With r²SCAN+D3(BJ), we obtain for Ga2Se3S2 [No. 8] a nearest-neighbor distance averaged over Se atoms of 2.366 Å and a nearest-neighbor distance averaged over S atoms of 2.449 Å. Calculations on Y2In2SeS5 [No. 8] with r²SCAN+D3(BJ) yield a nearest-neighbor distance averaged over Se atoms of 2.760 Å and a nearest-neighbor distance averaged over S atoms of 2.502 Å. With r²SCAN, we obtain for PbSn2ZnSe4 [No. 8] a nearest-neighbor distance averaged over Se atoms of 2.534 Å. With GGA-PBEsol, we obtain for CaWSeO3 [No. 1] a nearest-neighbor distance averaged over Se atoms of 2.414 Å. With rVV10, we obtain for Sb3GaSeS3Te2 [No. 8] a nearest-neighbor distance averaged over Se atoms of 2.547 Å and a nearest-neighbor distance averaged over S atoms of 2.470 Å. Calculations on InHOSe [No. 11] with r²SCAN yield a nearest-neighbor distance averaged over Se atoms of 2.443 Å. Calculations on Ag2GaBTe2Se2 [No. 5] with GGA-PBEsol yield a nearest-neighbor distance averaged over Se atoms of 2.069 Å and a nearest-neighbor distance averaged over Te atoms of 2.275 Å. With r²SCAN+D3(BJ), we obtain for hafnium triselenide [No. 11] a nearest-neighbor distance averaged over Se atoms of 2.472 Å.